Computed values

Calculations on the gas-phase abstraction Ir(acac)(cod) + CH3 → Ir(CH3C(O)CHC(CH2)O)(cod) + CH4 (acac: acetylacetonate, cod: 1,5-cyclooctadiene) with ωB97X-D3(BJ) yield an entropy change of the reaction at 298 K and 1 bar of -7.0 J/(mol K) and a ZPE correction to ΔH_rxn of 4.9 kJ mol⁻¹.